{"compound": "LaBiO3", "space_group": "No. 11", "method": "r²SCAN", "electric field gradient Vzz at La [×10²¹ V/m²]": 5.46, "quadrupole asymmetry parameter for lanthanum": 0.97, "La quadrupolar coupling magnitude [MHz]": 27.2, "highest La NQR frequency [MHz]": 5.24, "electric field gradient Vzz at Bi [×10²¹ V/m²]": -49.7, "quadrupole asymmetry parameter for bismuth": 0.66}